- wurtzite AlN (P63mc), Hf on Al's site next to a vacancy of Al, charge -1, spin 1/2, about C1 symmetry, nucleus: N with 4 Al at 1.89 to 1.90 Å, 2.89 Å from the atom with the most spin: HSE06 principal ¹⁴N hyperfine value (smallest in size) 2.33 MHz, principal ¹⁴N hyperfine value (middle in size) 2.33 MHz, principal ¹⁴N hyperfine value (largest in size) 8.44 MHz, core-polarization part of the isotropic ¹⁴N hyperfine coupling -1.84 MHz
- hexagonal BN, Be_B–Va_B complex, at the measured lattice, charge -1, spin 1/2, about C1 symmetry, nucleus: N with 3 B at 1.43 to 1.44 Å, 2.39 Å from the atom with the most spin: HSE06 principal ¹⁴N hyperfine value (smallest in size) 9.84 MHz, principal ¹⁴N hyperfine value (middle in size) 9.89 MHz, principal ¹⁴N hyperfine value (largest in size) 17.5 MHz, core-polarization part of the isotropic ¹⁴N hyperfine coupling -2.16 MHz